First-principles data

| compound | system | theory | remark | quadrupole coupling C_Q of ⁷¹Ga [MHz] |
|---|---|---|---|---|
| amorphous Ga-Zn oxide (Ga:Zn = 5:1) | Ga atom (bonded to 4 O at 1.82 to 1.92 Å), defect-free, quenched sample 5 | HSE06 on r2SCAN geometries | such values missed their lab check; a learned potential made the glass | 19.7 |
| non-crystalline In-Ga oxide of metal composition In:Ga = 1:5 | Ga atom (bonded to 4 O at 1.84 to 1.90 Å) (the lower in coupling of 2 such), sample 5, generated by quenching, no defect introduced | HSE06 on r2SCAN geometries | such values missed their lab check; a learned potential made the glass | -17.8 |